Computed values

* the reaction Ir(acac)(CO)2* → Ir(CO)2* + acac* on Ir(111) precovered with 5.0 C2H5 per nm², 1.61 nm² cell, acac: acetylacetonate: optB88-vdW//rev-vdW-DF2 (remark: the same calculation in rev-vdW-DF2 missed its lab check on clean surfaces' barriers; DFT didn't follow the whole path) activation barrier from the adsorbed reactant 3.25 eV, energy of the transition state relative to the gas-phase reactant 1.84 eV, energy of the transition state less that on the clean surface, both relative to the gas 3.63 eV
* the reaction Al(CH3)3* → Al(CH3)2* + CH3* on Mo(321) precovered with 3.6 N(CH3)2 per nm², 1.11 nm² cell: RPBE//rev-vdW-DF2 (remark: the layer rearranges into a higher form than its reference, and a lower one may exist; an adsorbed state may be short-lived; it may split as it lands; the reactant is unbound in this method, so this means little) activation barrier from the adsorbed reactant 0.09 eV
* the reaction PO* → O* + P* on Rh(100): rev-vdW-DF2 (remark: this method missed its lab check) activation barrier from the adsorbed reactant 1.51 eV
* reaction Ru(CH2CHCHCH2)(PhEt)* → Ru(PhEt)* + CH2CHCHCH2* on Ru(10-15) precovered with 1.2 PhEt per nm², 1.69 nm² cell, PhEt: ethylbenzene: rev-vdW-DF2 (remark: this method missed its lab check on clean surfaces' barriers; an adsorbate's ring lies on the surface, and has nearly left its metal; the barrier may be too high, as the path starts above the reactants' lowest state; the saddle has no imaginary mode on a rigid slab) activation barrier from the adsorbed reactant 0.77 eV